{"compound": "wurtzite GaN", "space_group": "P63mc", "system": "P on N's site next to interstitial Be, charge +2, atom: Be with 3 N at 1.70 Å and 6 Ga at 2.27 to 2.59 Å, part of the defect", "method": "r2SCAN ΔSCF", "remark": "such values missed their lab check, which had only other elements", "Be 1s core-level shift with respect to Be_Ga in the -1 charge state [eV]": 2.96}